DFT results

[r2SCAN] monoclinic RbMgMnCl6 (space group C2): net moment = 0.44 μB per atom
[LDA] rhombohedral ZnInPS (space group R3m), (11-20) surface, 8.0-Å-thick slab (remark: doubtful: it includes the strain energy of another functional's geometry): surface energy = 0.62 J/m²
[HSE06] La2Pd3ZnGe4 (space group C222), In substituting for Ge (site 2 of 3), 1 in 12 (remark: doubtful: it includes the strain energy of another functional's geometry): substitution energy = 0.31 eV
[HSE06] Zr5Ti2N7 (space group I4/mmm): bulk modulus = 273 GPa
[PBEsol] Ni3Fe (space group P4/mmm), (110) surface, 7.0 Å film: surface energy = 2.68 J/m²
[PET-OMat-S (machine-learned potential)] tetragonal MoFe4 (space group I4/mmm): volume = 12.3 Å³ per atom
[LDA] monoclinic Ba2BiNbO6 (space group C2/m) (remark: doubtful: it includes the strain energy of another functional's geometry): energy of formation = -2.92 eV per atom
[r²SCAN+SOC] hexagonal Ca2Mg6Y (space group P6/mmm), (10-10) surface, 7.9-Å-thick slab (remark: doubtful): density of states within about 0.2 eV of the Fermi level = 1.010 states/eV per atom
[r2SCAN] YSc2S3 (space group P-3m1), (10-10) surface, 9.6 Å film: surface energy = 1.22 J/m²
[HSEsol] hexagonal NbFeB4 (space group P6/mmm), neutral O interstitial defect (O_{i}), 24-atom simulation cell: density of states within about 0.4 eV of the Fermi level = 0.190 states/eV per atom
[r2SCAN] monoclinic Ba2CaB2Se6 (space group C2/m): hole mass (harmonic mean over directions) = 0.595 m_e
[HISS] tetragonal Mg7NiO8 (space group P4/mmm): calculated widest gap near the Fermi level = 4.734 eV, calculated gap between filled and empty levels = 4.734 eV, largest spin moment on one atom = 1.772 μB